compound; symmetry; theory; average volume per atom [A^3/atom]
La3Os3O11; Pn-3; r2SCAN; 12.4